Computed values

amorphous InGaZnO4 of low density (5.53 g/cm³), O atom (bonded to 1 Ga and 3 Zn at 1.96 to 2.11 Å), defect-free, quenched sample 3
functional: HSE06 on r2SCAN geometries
remark: such values missed their lab check; a learned potential made the glass
quadrupole coupling C_Q of ¹⁷O: 1.86 MHz

amorphous mixed oxide of indium, gallium and zinc in the atomic proportions 1:4:1, O atom (bonded to 1 In and 2 Ga; 3.90 Å from the defect) at an O vacancy (charge 0; the missing O was bonded to 1 In and 2 Ga; nearest metals Ga at 1.6 Å, Ga at 1.7 Å, In at 2.0 Å, Ga at 3.0 Å and Ga at 3.3 Å)
functional: LAK on r2SCAN geometries
remark: such values missed their lab check; a learned potential made the glass; the sign means little, as η is near 1
quadrupole coupling C_Q of ¹⁷O: -2.08 MHz

amorphous mixed oxide of indium, gallium and zinc in the atomic proportions 1:1:2, O atom (bonded to 1 In, 1 Ga and 2 Zn at 1.91 to 2.21 Å), quenched sample no. 1, free of defects
functional: r2SCAN with semicore states
remark: such values missed their lab check; a learned potential made the glass; the sign means little, as η is near 1
quadrupole coupling C_Q of ¹⁷O: -2.03 MHz

amorphous mixed oxide of indium, gallium and zinc in the atomic proportions 1:1:4, O atom (bonded to 2 In and 2 Zn; 3.60 Å from the defect) at an O vacancy (charge +2; the missing O was bonded to 1 In and 3 Zn; nearest metals Zn at 1.9 Å, Zn at 2.1 Å, In at 2.2 Å, Zn at 2.5 Å and Zn at 3.6 Å)
functional: r2SCAN
remark: such values missed their lab check; a learned potential made the glass; the sign means little, as η is near 1
quadrupole coupling C_Q of ¹⁷O: -1.87 MHz
field-gradient asymmetry η: 0.94

amorphous In-Ga-Zn oxide (In:Ga:Zn = 4:2:3), O atom (bonded to 3 In; to 4 In without the defect; 2.96 Å from the defect) at an O vacancy holding one H (charge +1; as H on metal; the missing O was bonded to 3 In; nearest metals In at 2.0 Å, In at 2.5 Å, Zn at 2.8 Å, In at 2.9 Å and In at 3.3 Å)
functional: LAK on r2SCAN geometries
remark: such values missed their lab check; a learned potential made the glass
quadrupole coupling C_Q of ¹⁷O: -2.97 MHz

amorphous mixed oxide of indium, gallium and zinc in the atomic proportions 1:2:1, O atom (neighbours Ga at 1.85 Å (which has 4 O), Ga at 1.99 Å (5 O), In at 2.24 Å (6 O), In at 2.47 Å (6 O); 2.54 Å from the defect) at an O vacancy (charge +2; the missing O was bonded to 1 In and 2 Ga; nearest metals Ga at 2.1 Å, In at 2.4 Å, Ga at 2.5 Å, Ga at 3.2 Å and Ga at 3.4 Å)
functional: HSE06 on r2SCAN geometries
remark: such values missed their lab check; a learned potential made the glass
quadrupole coupling C_Q of ¹⁷O: 3.87 MHz
field-gradient asymmetry η: 0.47

amorphous oxide of Ga and Zn in the atomic ratio 1:5, O atom (bonded to 4 Zn; 3.08 Å from the defect) at interstitial H (charge +1; as a hydroxyl; nearest metals Zn at 2.4 Å, Zn at 2.5 Å, Zn at 2.5 Å, Zn at 2.6 Å and Zn at 2.6 Å)
functional: r2SCAN
remark: such values missed their lab check; a learned potential made the glass
quadrupole coupling C_Q of ¹⁷O: 1.95 MHz
field-gradient asymmetry η: 0.26

amorphous oxide of In and Ga in the atomic ratio 1:1, O atom (bonded to 3 In and 1 Ga; 3.60 Å from the defect) at an O vacancy (charge 0; the missing O was bonded to 2 In and 1 Ga; nearest metals In at 1.8 Å, In at 2.3 Å, Ga at 3.0 Å, Ga at 3.1 Å and Ga at 3.3 Å)
functional: HSE06 on r2SCAN geometries
remark: such values missed their lab check; a learned potential made the glass
quadrupole coupling C_Q of ¹⁷O: 3.36 MHz

amorphous In2O3, O atom (bonded to 4 In; 3.71 Å from the defect) at interstitial H (charge +1; as a hydroxyl; nearest metals In at 2.7 Å, In at 2.8 Å, In at 3.1 Å, In at 3.2 Å and In at 3.2 Å)
functional: LAK on r2SCAN geometries
remark: such values missed their lab check; a learned potential made the glass; includes a lasting rearrangement of the glass
quadrupole coupling C_Q of ¹⁷O: -2.15 MHz